Computed values

- ScZrN2 in I41/amd, #141: revTPSS heat of formation -2.00 eV per atom
- Sc35GeN32 in P4/mmm, #123: r²SCAN heat of formation -2.08 eV per atom
- wurtzite AlAs in P63mc: HSE06+D3 heat of formation -0.54 eV per atom; vs measured: AlAs (zincblende, F-43m): formation enthalpy = -116.3 kJ/mol (300 K)
- MgRu3Si4 in P-1, #2: r2SCAN+rVV10 heat of formation -0.62 eV per atom
- Ti4WSi5As5 in P4/n, #85: r²SCAN heat of formation -0.59 eV per atom
- Zr4AlC2 in Cmcm: r²SCAN heat of formation -0.73 eV per atom
- La2Al2B9 in I4/mmm, #139: r²SCAN heat of formation -0.55 eV per atom
- Co2ZnGa4Ge in P42/m, #84: r2SCAN+rVV10 heat of formation -0.12 eV per atom
- BaMg2GaAlN4 in P2/m, #10: r²SCAN heat of formation -1.00 eV per atom
- RaHfSe3 in Pnma: r2SCAN+rVV10 heat of formation -1.89 eV per atom
- Nd2O3 in P-3m1: HSE heat of formation -3.44 eV per atom; vs measured: formation enthalpy = -1783 kJ/mol (298 K)
- NiPtO3 in R3c, #161: r2SCAN+U heat of formation -0.91 eV per atom